monoclinic NaB3O5 [P21] was studied in r2SCAN+rVV10, where its shear modulus equals 31 GPa and its Young's modulus equals 82 GPa.
Zr2TiFe3Si3 [Ima2] (no spin) was studied in r²SCAN, where its shear modulus equals 112 GPa and its Young's modulus equals 281 GPa.
Within r²SCAN, tetragonal Tl5RhY [P4/mmm] is found to have a shear modulus of 22.2 GPa and a Young's modulus of 60 GPa.
cubic Laves phase Ir2Y was studied in r²SCAN, where its shear modulus equals 92 GPa and its Young's modulus equals 241 GPa.
LuOsBeSi2 [I-4m2] was studied in GGA-PBE, where its shear modulus equals 53 GPa and its Young's modulus equals 141 GPa.
orthorhombic SeO2 [Cmce] was studied in r2SCAN+rVV10, where its shear modulus equals 11 GPa and its Young's modulus equals 28 GPa.
Within r²SCAN, orthorhombic BeSc3C4 [Immm] is found to have a shear modulus of 128 GPa and a Young's modulus of 305 GPa.
monoclinic U2O3Cl4 [C2/m] was studied in r2SCAN+rVV10, where its shear modulus equals 14 GPa and its Young's modulus equals 35 GPa.